DFT results

According to r²SCAN ΔSCF, a defect pair of an antimony vacancy and a silicon substitutional on antimony in GaSb (gallium(III) antimonide) (charge +2, atom: Sb with 4 Ga at 2.60 to 2.69 Å, 4.4 Å from the defect) (remark: such values missed their lab check, which had only other elements; one k-point can split like atoms by about 0.3 eV) has a binding-energy shift of the Sb 3d photoemission peak from its position in the defect-free material of 0.48 eV, a Sb 3d initial-state CLS vs. defect-free bulk of 0.48 eV and a ΔEB(Sb 3d) due to final-state effects (vs. the pristine host) of 0.00 eV.
At the r²SCAN ΔSCF level, Sb on Ge's site next to a vacancy of O in rutile GeO2 (P42/mnm) (charge +1, atom: Sb with 5 O at 2.00 to 2.11 Å, part of the defect) (remark: such values missed their lab check, which had only other elements) shows a Sb 3d XPS chemical shift vs. Sb on the Ge site (q = +1) of -1.15 eV, a Sb 3d BE shift due to initial-state effects, relative to the Sb-on-Ge defect at q = +1 of -0.90 eV and a final-state contribution to the Sb 3d core-level shift relative to Sb on the Ge site in charge state +1 of -0.25 eV.